Simulation summary

At the r²SCAN+rVV10 with HSE06 band edges level, N at an interstitial site in wurtzite cadmium selenide (in the growth that favours it most, with chemical potentials relative to the elements of -1.03 eV for N) (remark: a lower state may be missing; not checked against measurements) shows a charge-state +3 formation energy (E$_F$ at the VB maximum) of 4.51 eV, a charge-state +2 formation energy (E$_F$ at the VB maximum) of 4.00 eV, a charge-state +1 formation energy (E$_F$ at the VB maximum) of 3.77 eV, a charge-state 0 formation energy (E$_F$ at the VB maximum) of 4.66 eV, a charge-state -1 formation energy (E$_F$ at the VB maximum) of 6.13 eV and a formation energy with the Fermi level at midgap of 4.57 eV.
At the r²SCAN+rVV10 with HSE06 band edges level, S on the Se site in monoclinic arsenic triselenide in P2$_1$/c, No. 14 (on the 4e site with 2 As neighbours at a mean 2.41 Å, in the growth that favours it most, with chemical potentials relative to the elements of -0.28 eV for S and -0.2 eV for Se) (remark: the defect may not keep this charge in a larger cell; not checked against measurements) shows a charge-state -1 formation energy (E$_F$ at the VB maximum) of 2.14 eV.